DFT results

## orthorhombic YFeB2 (space group Pnma)
r2SCAN results
mean atoms-in-molecules (AIM) charge on Y: 1.61 e
mean atoms-in-molecules (AIM) charge on Fe: 0.11 e
mean atoms-in-molecules (AIM) charge on B: -0.86 e

## tetragonal SrLaPt2 (space group P4/mmm)
r2SCAN results
mean atoms-in-molecules (AIM) charge on Sr: 1.37 e
mean atoms-in-molecules (AIM) charge on La: 1.53 e
mean atoms-in-molecules (AIM) charge on Pt: -1.45 e

## orthorhombic Y5Zn2Te2 (space group Cmcm)
r2SCAN+rVV10 results
mean atoms-in-molecules (AIM) charge on Y: 1.34 e
mean atoms-in-molecules (AIM) charge on Zn: -1.67 e
mean atoms-in-molecules (AIM) charge on Te: -1.69 e

## CrPd2Si3 (space group Pmc21)
r2SCAN results
mean atoms-in-molecules (AIM) charge on Cr: 0.45 e
mean atoms-in-molecules (AIM) charge on Pd: -0.64 e
mean atoms-in-molecules (AIM) charge on Si: 0.28 e

## BeSb2F12 (space group P1)
r2SCAN+rVV10 results
mean atoms-in-molecules (AIM) charge on Be: 1.79 e
mean atoms-in-molecules (AIM) charge on Sb: 3.39 e
mean atoms-in-molecules (AIM) charge on F: -0.71 e

## tetragonal BaAu2GaSi (space group P4/nmm)
r2SCAN results
mean atoms-in-molecules (AIM) charge on Ba: 1.29 e
mean atoms-in-molecules (AIM) charge on Au: -0.95 e
mean atoms-in-molecules (AIM) charge on Ga: 0.32 e
mean atoms-in-molecules (AIM) charge on Si: 0.30 e

## orthorhombic La2Ni3Sn5 (space group Ibam)
r2SCAN results
mean atoms-in-molecules (AIM) charge on La: 1.45 e
mean atoms-in-molecules (AIM) charge on Ni: -0.57 e
mean atoms-in-molecules (AIM) charge on Sn: -0.24 e

## orthorhombic VPd4Ag (space group Pmmm)
r2SCAN results
mean atoms-in-molecules (AIM) charge on V: 1.17 e
mean atoms-in-molecules (AIM) charge on Pd: -0.32 e
mean atoms-in-molecules (AIM) charge on Ag: 0.12 e

## tetragonal Ni2Rh9Ir (space group P4/mmm)
r2SCAN results
mean atoms-in-molecules (AIM) charge on Ni: 0.26 e
mean atoms-in-molecules (AIM) charge on Rh: -0.04 e
mean atoms-in-molecules (AIM) charge on Ir: -0.12 e

## Mn2TiGe (space group Fm-3m)
r2SCAN results
mean atoms-in-molecules (AIM) charge on Mn: 0.00 e
mean atoms-in-molecules (AIM) charge on Ti: 0.96 e
mean atoms-in-molecules (AIM) charge on Ge: -0.96 e

## VNi2Rh6 (space group C2/m)
r2SCAN results
mean atoms-in-molecules (AIM) charge on V: 1.27 e
mean atoms-in-molecules (AIM) charge on Ni: 0.08 e
mean atoms-in-molecules (AIM) charge on Rh: -0.24 e

## triclinic C10H10CuN2O6P2 (space group P-1)
r2SCAN+rVV10 results
mean atoms-in-molecules (AIM) charge on N: -1.32 e
mean atoms-in-molecules (AIM) charge on H: 0.22 e
mean atoms-in-molecules (AIM) charge on Cu: 1.21 e
mean atoms-in-molecules (AIM) charge on C: 0.08 e
mean atoms-in-molecules (AIM) charge on P: 3.69 e
mean atoms-in-molecules (AIM) charge on O: -1.49 e